{"formula": "NaGaOTe", "sg": "#160", "case": "at 2 GPa", "xc": "AM05", "calculated bandgap energy [eV]": 0.00}